Calculated properties

Si(100)(2×1)-Cl (one Cl atop each dimer atom) with 1.7 F per nm² substituted for Cl, 1.18 nm² slab cell / r2SCAN+rVV10 (remark: from a provisional projection) / mean ICOHP of the intact back bonds to Si before the modification (surface Si bonded to 1 F of the added atoms) -5.29 eV / mean ICOHP of the intact back bonds to Si after the modification (surface Si bonded to 1 F of the added atoms) -5.44 eV